AM05 predicts that Co3 Ge2 Ru1 Si2 Y2 [Pmm2] (1 + 1 superlattice) (remark: doubtful) has a magnetic moment of 0.02 μB/atom. DFT (PBEsol) predicts that Fe2 Pt2 V1 [C2/m] (remark: doubtful) has a mean separation ⟨d⟩ between platinum and its 12 closest neighbors of 2.656 Å. r2SCAN meta-GGA gives Al1 Mo4 N2 Ru1 [P6̄m2] (2 + 2 superlattice) a volume of 12.6 Å³ per atom. r2SCAN meta-GGA predicts that Ge1 Ni1 Si1 [P4/nmm] (1 + 1 superlattice) has a volume of 14.1 Å³ per atom. BEEF-vdW predicts that Co4 Si4 Ti1 Zr1 [Pmmn] (2 + 2 superlattice) has a ΔEf of -0.67 eV/atom. DFT (PBEsol) predicts that C3 Cr1 Ta1 Zr1 [Imm2] has a ΔEf of -0.40 eV/atom. HSE06 hybrid DFT gives nickel digermanide [Pnnm] a DOS near EF (about ±0.4 eV) of 0.268 states/eV per atom. rMS-RPBEl predicts that Cu1 Sc1 Si1 [P6₃/mmc] has a DOS near EF (about ±0.4 eV) of 0.454 states/eV per atom. r2SCAN-L predicts that Co1 Nb1 Ti1 W1 [P4mm] (remark: doubtful: it includes the strain energy of another functional's geometry) has a ΔEf of -0.08 eV/atom. PET-OMat-S (machine-learned potential) predicts that Al2 C1 Ir2 Ni4 [P4/mmm] has a ΔEf of -0.35 eV/atom. mBEEF predicts that B2 NiGa [Pm3̄m] has a DOS near EF (about ±0.4 eV) of 0.437 states/eV per atom. MVS gives Mo3 Nb2 Ta4 W3 [R3̄m] (1 + 1 superlattice) a DOS near EF (about ±0.4 eV) of 0.571 states/eV per atom. DFT-LDA predicts that Al4 Co3 Mn1 [P4/mmm] has a volume of 11.2 Å³ per atom. DFT (PBEsol) gives Ge1 Hf1 Ti1 [P4/nmm] a volume of 17.2 Å³ per atom. r2SCAN meta-GGA predicts that BaGa3Al [I4mm] has a DOS near EF (about ±0.4 eV) of 0.269 states/eV per atom. DFT (PBEsol) predicts that Mo1 Si1 [Pnma] has a ΔEf of -0.31 eV/atom.